Simulation summary

1. wurtzite aluminum nitride (space group P6_3mc), yttrium substituting for aluminum, charge +1, spin 1/2, about Cs symmetry, nucleus: Al with 4 N at 1.87 to 1.90 Å, 4.53 Å from the atom with the most spin, mean of 2 alike: PBEsol on HSE06 geometries (remark: the isotropic part lacks core polarization) ²⁷Al Fermi contact coupling A_iso -0.49 MHz, ²⁷Al anisotropic hyperfine constant b (A∥ = a + 2b) 1.66 MHz
2. alpha-alumina, iridium interstitial defect, charge -2, spin 1/2, about C1 symmetry, nucleus: Al with 6 O at 1.84 to 1.99 Å, 4.37 Å from the atom with the most spin: PBEsol on HSE06 geometries (remark: a lower, rearranged state exists; the isotropic part lacks core polarization) ²⁷Al Fermi contact coupling A_iso 53.1 MHz, ²⁷Al anisotropic hyperfine constant b (A∥ = a + 2b) 2.86 MHz